r2SCAN predicts that the (310) surface plane of Ho1 Ni4 Zn8 in I4/mmm, #139 (without spin polarization) has a surface energy γ of 1.55 J/m2.
r2SCAN gives the (111) surface plane of Cr1 Si1 in P2_13, #198 a surface energy γ of 2.09 J/m2.